DFT results

At the rev-vdW-DF2 level, In3GaS4 (P3m1) (keeping the In3GaSe4 lattice) shows a hole conductivity effective mass (directional harmonic mean) of 0.467 m_0.
At the r²SCAN level, Fe6InSi (R-3m) (ferromagnetic order) shows a computed VBM–CBM gap of 0.00 eV.
According to LDA, SrCuBi (P4/nmm) has a computed VBM–CBM gap of 0.00 eV.
According to rVV10, Co3PtSe4S4 (C2/m) (on the lattice of Co3NiSe4S4) has a D(E) averaged from about 0.4 eV below to about 0.4 eV above EF of 0.648 states/eV per atom.
According to rev-vdW-DF2, WFe2Ni5 (I4/mmm) (remark: doubtful: it includes the strain energy of another functional's geometry) has a ΔEf of 0.02 eV/atom.
At the r2SCAN+rVV10 level, Cs4CrSiBr12 (R-3m) shows a D(E) averaged from about 0.4 eV below to about 0.4 eV above EF of 0.934 states/eV per atom, a spin polarization near the Fermi level of 22.61 % and a highest spin magnetic moment among all atomic sites of 2.591 μB.
At the HSE level, PdFeOTe (Pmmn) (90° spiral spin structure) shows a highest spin magnetic moment among all atomic sites of 3.721 μB.
At the sX-LDA level, SrZrPI (R3m) shows a mean Fermi velocity ⟨vF⟩ of 1.693 10⁵ m/s.